DFT results

When In2Bi (P63/mmc) is calculated with r2SCAN+rVV10, the density is 8.58 g/cm³, the energy above competing phases is 48 meV/atom, the cohesive energy is 2.59 eV/atom and the states at Fermi level is 0.42 per eV per atom.

When Nb4PtZn2 (Cmmm) is calculated with r2SCAN meta-GGA, the density is 10.17 g/cm³, the energy above competing phases is 41 meV/atom, the cohesive energy is 5.23 eV/atom and the states at Fermi level is 0.58 per eV per atom.

We ran r2SCAN meta-GGA on Mg14ZnO15 (I4/m) and found that its density is 3.83 g/cm³, its energy above competing phases is 6 meV/atom and its cohesive energy is 5.15 eV/atom.

We ran r2SCAN+rVV10 on half-Heusler YPdSb (F-43m) and found that its density is 7.50 g/cm³, its energy above competing phases is -130 meV/atom and its cohesive energy is 5.10 eV/atom.

We ran r2SCAN+rVV10 on Sr5Nb2O10 (P21) and found that its density is 5.03 g/cm³ and its cohesive energy is 6.22 eV/atom.

We ran r2SCAN meta-GGA on ZnRh2O4 spinel and found that its density is 7.19 g/cm³, its energy above competing phases is -38 meV/atom and its cohesive energy is 4.51 eV/atom.

We ran r2SCAN meta-GGA on Hf4Mo4B16H (P3m1) and found that its density is 9.38 g/cm³, its cohesive energy is 6.52 eV/atom and its states at Fermi level is 0.311 per eV per atom.

When Mn2Pt5Cd3 (P4/mmm) is calculated with r2SCAN meta-GGA, the density is 14.68 g/cm³, the energy above competing phases is 0 meV/atom, the cohesive energy is 4.35 eV/atom and the states at Fermi level is 0.24 per eV per atom.

We ran revTPSS on BaNiPdGe2 (I-4m2) and found that its density is 7.23 g/cm³ and its states at Fermi level is 0.68 per eV per atom.

We ran r2SCAN meta-GGA on Ni2TaAl (Fm-3m) and found that its density is 10.36 g/cm³, its energy above competing phases is 16 meV/atom, its cohesive energy is 5.66 eV/atom and its states at Fermi level is 0.51 per eV per atom.

We ran r2SCAN meta-GGA on SrLa3W3ReN12 (R3) and found that its density is 9.01 g/cm³ and its energy above competing phases is 37 meV/atom.

We ran r2SCAN meta-GGA on NbGaGe (Cmcm) and found that its density is 7.99 g/cm³, its energy above competing phases is 12 meV/atom, its cohesive energy is 4.73 eV/atom and its states at Fermi level is 0.24 per eV per atom.

We ran r2SCAN+rVV10 on Cs3Bi5O9 (P31m) and found that its density is 5.37 g/cm³, its energy above competing phases is 137 meV/atom and its cohesive energy is 3.73 eV/atom.

When InGaSb2 (I-42d) is calculated with r2SCAN+rVV10, the density is 5.66 g/cm³, the energy above competing phases is 5 meV/atom and the cohesive energy is 3.02 eV/atom.

When K2Hf3Pd9As3P4 (P-6) is calculated with r2SCAN+rVV10, the density is 9.01 g/cm³ and the states at Fermi level is 0.397 per eV per atom.

When Rh2CoGe (Fm-3m) is calculated with r2SCAN meta-GGA, the density is 10.61 g/cm³, the energy above competing phases is 57 meV/atom, the cohesive energy is 5.17 eV/atom and the states at Fermi level is 0.44 per eV per atom.

We ran r2SCAN+U+rVV10 on Ni3(Se2O7)(SeO4)2 (Cmcm) and found that its density is 4.43 g/cm³ and its energy above competing phases is 28 meV/atom.

When CsLa2SbTe2 (P-3m1) is calculated with r2SCAN+rVV10, the density is 5.44 g/cm³, the energy above competing phases is 6 meV/atom and the cohesive energy is 4.51 eV/atom.

When B14As3P11 (C2) is calculated with r2SCAN+rVV10, the density is 3.54 g/cm³, the energy above competing phases is 9 meV/atom and the cohesive energy is 5.28 eV/atom.

When Sr9In2As6Te3 (Pmmn) is calculated with r2SCAN+rVV10, the density is 4.77 g/cm³, the energy above competing phases is 59 meV/atom and the cohesive energy is 3.83 eV/atom.

We ran r2SCAN meta-GGA on Pt5Ga2 (Ibam) and found that its density is 17.35 g/cm³, its energy above competing phases is 87 meV/atom, its cohesive energy is 5.30 eV/atom and its states at Fermi level is 0.47 per eV per atom.

When Ta3SnC2S2 (R-3m) is calculated with r2SCAN meta-GGA, the density is 10.00 g/cm³, the cohesive energy is 6.83 eV/atom and the states at Fermi level is 0.248 per eV per atom.

When Ti3C2N (P-3m1) is calculated with r2SCAN meta-GGA, the density is 5.05 g/cm³, the energy above competing phases is 6 meV/atom and the states at Fermi level is 0.22 per eV per atom.

When Ba3IrO6 (R-3c) is calculated with r2SCAN meta-GGA, the density is 6.54 g/cm³, the energy above competing phases is -10 meV/atom and the cohesive energy is 5.26 eV/atom.